Relaxed structures from a DFT study of the reaction TiCpCl3* + H* → TiCl3* + CpH* on Si-terminated C54-TiSi2(111) precovered with 13.9 H per nm²

They can include metastable forms and reference structures, such as a clean host or a free molecule. Learned potentials proposed many of the starting structures, and made any amorphous part.

A slab (H19Si48Ti24), relaxed in rev-vdW-DF2 with the first 30 atoms held:
91
Lattice="11.8869 0 0 -3.2621 11.4608 0 0 0 27.5" pbc="T T F"
Si 0.07 2.651 6
Si 6.014 2.651 6
Si 2.945 6.471 6
Si 8.889 6.471 6
Si -0.123 10.292 6
Si 5.82 10.292 6
Si 3.042 1.896 6.934
Si 8.986 1.896 6.934
Si -0.026 5.716 6.934
Si 5.917 5.716 6.934
Si 2.849 9.536 6.934
Si 8.792 9.536 6.934
Ti 5.072 0.384 7.256
Ti 11.016 0.384 7.256
Ti 2.004 4.204 7.256
Ti 7.947 4.204 7.256
Ti -1.065 8.024 7.256
Ti 4.879 8.024 7.256
Ti -0.968 3.448 8.19
Ti 4.975 3.448 8.19
Ti 1.907 7.269 8.19
Ti 7.85 7.269 8.19
Ti -1.162 11.089 8.19
Ti 4.782 11.089 8.19
Si 1.062 1.936 8.512
Si 7.005 1.936 8.512
Si 3.937 5.757 8.512
Si 9.88 5.757 8.512
Si 0.868 9.577 8.512
Si 6.812 9.577 8.512
Si 4.005 1.216 9.393
Si 9.946 1.194 9.392
Si 0.886 5.019 9.414
Si 6.828 5.014 9.417
Si -2.121 8.846 9.4
Si 3.826 8.845 9.4
Si 8.836 3.447 9.708
Si 2.877 3.469 9.71
Si -0.174 7.283 9.713
Si 5.781 7.285 9.721
Si 2.685 11.082 9.705
Si 8.635 11.088 9.715
Si 2.896 6.536 10.498
Si 8.801 6.502 10.485
Si -0.046 2.682 10.672
Si 5.891 2.683 10.676
Si -0.141 10.372 10.671
Si 5.796 10.323 10.761
Ti 1.957 1.137 10.91
Ti 7.903 1.09 10.874
Ti -1.095 4.976 11.045
Ti 1.789 8.762 10.953
Ti 7.777 8.761 10.993
Ti 4.857 4.976 11.069
Ti 7.825 4.237 11.941
Ti 5.044 0.353 12.023
Ti 10.975 0.402 12.028
Ti 1.859 4.143 11.998
Ti 4.812 8.027 12.014
Ti -1.072 8.071 12.018
Si 3.637 10.228 12.019
Si -2.233 10.316 11.998
Si 3.796 2.534 12.061
Si 9.675 2.57 12.054
Si 0.875 6.56 12.115
Si 6.784 6.567 12.151
H 0.17 4.815 12.502
H 6.156 4.852 12.585
Si 3.185 6.199 12.835
Si 9.144 6.283 12.812
Si 6.864 2.155 12.927
Si 6.805 9.576 13.098
Si 1.162 1.764 13.201
H 3.185 3.498 13.228
Si 0.957 9.497 13.208
H 4.524 1.69 13.284
H 8.982 3.405 13.285
H -0.111 7.038 13.309
H 5.817 7.055 13.335
H -3 10.939 13.282
H 3.018 10.98 13.317
H -0.434 1.571 13.468
H 1.009 3.316 13.519
H 3.645 7.607 13.5
H 9.652 7.627 13.528
H -0.632 9.234 13.461
H 5.244 9.228 13.476
H 0.714 11.048 13.456
H 6.575 11.113 13.479
H 1.701 1.321 14.53
H 1.499 9.072 14.542
